According to r2SCAN+rVV10, bare Ta(110) following oxygen adsorption, 1.1 × 10¹⁴ cm⁻² O added (0.92 nm² surface cell) (remark: from a provisional projection) has a mean ICOHP of the intact Ta–Ta back bonds before modification, for surface Ta bonded to 1 O of the added atoms of -2.38 eV and a bond-averaged ICOHP for intact back bonds from surface Ta with 1 added O to neighboring Ta, after modification of -2.04 eV.
According to r2SCAN+rVV10, H/c-TaN(100) (cubic phase) with 7.8 H atoms nm⁻² adsorbed on the originally clean surface (0.77 nm² surface cell) (remark: a rebuilt layer, which a real surface needn't reach; from a provisional projection; r2SCAN+rVV10's magnetism here may be an artefact; the starting surface has a lower form) has a mean pre-modification ICOHP of the unbroken back bonds to Ta for a lifted surface N atom that binds 2 added H of -3.30 eV and a ⟨ICOHP⟩ of intact N–Ta back bonds after modification (lifted surface N carrying 2 added H) of -4.18 eV.